Task: estimate the r2SCAN meta-GGA result for substitutional silver on the gold site (Ag_Au) in Zn2Cu5Au in Pbam (on 1 of 4 sublattice sites).
Answer: density of states N(E) averaged over approximately E_F ± 0.4 eV 0.279 states/eV per atom

Task: estimate the r2SCAN meta-GGA result for a neutral platinum antisite on the scandium site (Pt_Sc) (11-fold site) in PtSc6Te2 in P31m (27-atom simulation cell, with respect to the elemental phases).
Answer: defect formation enthalpy ΔH_f -0.21 eV

Task: estimate the HSE06 hybrid DFT result for TaSiGe in Fmm2.
Answer: cell volume per atom 15.2 Å³ per atom

Task: estimate the DFT-LDA result for substitutional manganese on the copper site (Mn_Cu) in CuY3GeSe7 in P63 (on 1 of 4 sublattice sites) (remark: doubtful: the moment doesn't fit the electron count, so bands are partly filled on this k-mesh).
Answer: total spin moment m_s of the cell 4.723 Bohr magnetons and maximum spin magnetic moment on a single atom 4.439 Bohr magnetons

Task: estimate the N12 result for a neutral magnesium antisite on the indium site (Mg_In) (site 2 of 2) in VIn2MgO6 in R3 (40 atoms per supercell).
Answer: density of states N(E) averaged over approximately E_F ± 0.4 eV 0.269 states/eV per atom, spin polarization near the Fermi level 76.18 %, total spin moment m_s of the cell 2.998 Bohr magnetons and maximum spin magnetic moment on a single atom 0.853 Bohr magnetons

Task: estimate the MACE-MPA-0 (machine-learned potential) result for Y2Rh2Au in P4/mbm.
Answer: lowest ω_opt(Γ) (< 0 if imaginary) 50.81 cm⁻¹

Task: estimate the r2SCAN meta-GGA result for a neutral Ta vacancy in Mg4Ta3TiN8 in R-3m (32-atom cell).
Answer: density of states N(E) averaged over approximately E_F ± 0.4 eV 0.158 states/eV per atom

Task: estimate the GGA-PBEsol result for ordered PtSe1.6Te0.4 in P3m1.
Answer: density of states N(E) averaged over approximately E_F ± 0.4 eV 0.327 states/eV per atom

Task: estimate the GAM result for the (10-10) surface of Zn6S5Se in P31m (11.4 Å film).
Answer: EA 3.41 eV

Q: What does r2SCAN meta-GGA give for a neutral vacancy on the copper sublattice (V_Cu) in IrCuK2H6 in P-3m1 (60 atoms per supercell)?
A: The mean radial displacement of the defect's first coordination shell (positive outward) is 0.004 Å and the maximum atomic displacement in the host lattice is 0.116 Å.

Q: What does HSE06 hybrid DFT give for a (10-10) film of Ga3CoZr2 (roughly 9 angstroms thick, using the ordered phase's crystallographic axes, outermost gallium atoms replaced by silicon)?
A: The density of states N(E) averaged over approximately E_F ± 0.2 eV is 0.579 states/eV per atom.

Q: What does r2SCAN meta-GGA give for Pt3Ni5Rh6 in Amm2?
A: The density of states N(E) averaged over approximately E_F ± 0.4 eV is 1.156 states/eV per atom, the spin polarization near the Fermi level is -25.69 % and the maximum spin magnetic moment on a single atom is 0.968 Bohr magnetons.

Task: estimate the revTPSS result for BiRb6AsS8 in P-43m.
Answer: E_form -0.85 eV per atom

Q: What does HSE06 hybrid DFT give for substitutional calcium on the hafnium site (Ca_Hf) (15-fold site) in Hf5Si3 in P63/mcm (on 1 of 20 sublattice sites)?
A: The substitutional energy is 1.50 eV.

Task: estimate the GGA-PBEsol result for a (0 1 0)-oriented surface of potassium hexafluoroarsenate in C2/m (3.8 Å thick).
Answer: VBM depth below vacuum 9.31 eV

Task: estimate the vdW-DF result for SnPbBi2O6 in R3.
Answer: directionally averaged hole effective mass (harmonic mean) 1.462 mₑ

Task: estimate the r²SCAN+rVV10 result for Ag substituting for Sn in ilmenite-type ZnSnO3 in R-3 (1 in 8).
Answer: total spin moment m_s of the cell 1 Bohr magnetons and maximum spin magnetic moment on a single atom 0.379 Bohr magnetons

Task: estimate the DFT-LDA result for Se substituting for Cl in KAgRuCl6 in P312 (16.7% Se).
Answer: total spin moment m_s of the cell 1 Bohr magnetons and maximum spin magnetic moment on a single atom 0.517 Bohr magnetons

Task: estimate the optB88-vdW result for AlCu4Y5 in P4/mmm.
Answer: density of states N(E) averaged over approximately E_F ± 0.2 eV 0.610 states/eV per atom

Q: What does PET-OMAD-S (machine-learned potential) give for Pb3SnZn2Ba3 in Cm?
A: The E_form is -0.45 eV per atom.

Task: estimate the BEEF-vdW result for arsenic at a substitutional site (As_V) in body-centered cubic vanadium (on 1 of 32 sublattice sites).
Answer: substitutional energy -1.23 eV

Q: What does GGA-PBEsol give for a (11-20)-oriented surface of BiInCsH in P3m1 (4.8 Å thick)?
A: The EA is 2.70 eV.

Q: What does GGA-PBEsol give for ScNi2P2 in P-3m1?
A: The density of states N(E) averaged over approximately E_F ± 0.4 eV is 0.697 states/eV per atom.

Task: estimate the r2SCAN meta-GGA result for a neutral vacancy on the nickel sublattice (V_Ni) in NiPt2Co4Fe3 in P4mm (40 atoms per supercell).
Answer: density of states N(E) averaged over approximately E_F ± 0.4 eV 0.489 states/eV per atom, spin polarization near the Fermi level -49.09 %, total spin moment m_s of the cell 71.52 Bohr magnetons and maximum spin magnetic moment on a single atom 3.164 Bohr magnetons